Computed values

Fe₀.₂₅Cr₀.₇₅B₄ (space group #58), randomly substituted solid solution
functional: r²SCAN
mean sizes of spin moments in atomic spheres (Cr): 0.13 μB
mean sizes of spin moments in atomic spheres (Fe): 0.21 μB

Ba₂IrSi (space group #160)
functional: r²SCAN+rVV10
volume: 34.5 Å³/atom